Calculations on the band of the symmetric B-H stretch of BH2 bonded to two Si (one mode per cell) at the reacting site after the step BH3(g) + H* → BH2* + H2(g) (at a surface Si atom) on Si(001)(2×1)-H (2.4 nm² cell) with r²SCAN+rVV10 (remark: the product may have lower forms) yield a harmonic wavenumber of 2464 cm-1, an anharmonic wavenumber (Morse estimate) of 2360 cm-1 and a harmonic wavenumber with D in place of H of 1783 cm-1.

Calculations on a substitutional P impurity at the Se site (PSe) in ZnSe (in the growth that favours it most, with chemical potentials relative to the elements of -0.4 eV for P and -1.5 eV for Se) with r²SCAN with HSE06 band edges (remark: not checked against measurements) yield a formation energy with Fermi level at valence band top (charge 0) of 1.10 eV, a formation energy with Fermi level at valence band top (charge -1) of 1.64 eV and a formation energy with Fermi level in mid gap of 0.43 eV.

Calculations on the etch step (*Ge)GeF3 + HF(g) + H2O(g) → *GeH + GeF4(g) + H2O(g) (HF breaking the last Ge-Ge back bond, with H2O as the proton's relay; once the site has reacted with 2 HF) on Ge(100)-2×1 with the dangling bond of every dimer atom saturated by one H (1.28 nm² cell) with r²SCAN+rVV10 yield a zero-point correction to the activation barrier (from the adsorbed state) of -0.10 eV, a zero-point correction to the transition-state energy (relative to the separated reactants) of 0.06 eV and a zero-point correction to the co-adsorption energy of both molecules before reaction of 0.16 eV.

With optB88-vdW//rev-vdW-DF2, we obtain for the reaction CH2C(C)CH2* → CH2CCH2* + C* on Al-terminated θ-CuAl2(001) (remark: not checked against measurements; the surface itself rearranges) a reaction energy (each species adsorbed separately) of 0.58 eV.